Calculated properties

We ran HSE06 hybrid DFT on Ta$_2$Al$_3$Pb (Fmmm, orthorhombic) and found that its Debye characteristic temperature from elastic data is 289.5 K. We ran DFT (PBEsol) on GaAl2P2Sb (I-4m2) and found that its Debye characteristic temperature from elastic data is 379.5 K. When LiTlS (P3m1, trigonal) is calculated with N12, the Debye characteristic temperature from elastic data is 129.0 K. We ran DFT (PBEsol) on MgPbGeO4 (Pmc21) and found that its Debye characteristic temperature from elastic data is 340.6 K. We ran HSE06 hybrid DFT on CdB$_2$SiO$_6$ (R$\bar{3}$, rhombohedral) and found that its Debye characteristic temperature from elastic data is 670.5 K. When Pb2SrS3 (P-3m1) is calculated with r2SCAN meta-GGA, the Debye characteristic temperature from elastic data is 252.2 K. When Ti$_2$Ir$_2$BiSb (P$\bar{4}$m2, tetragonal) is calculated with DFT (PBEsol), the Debye characteristic temperature from elastic data is 278.9 K. We ran PET-MAD-S 1.6 (machine-learned potential) on RuPtCuAl$_3$ (I4/mmm, tetragonal) and found that its Debye characteristic temperature from elastic data is 433.5 K.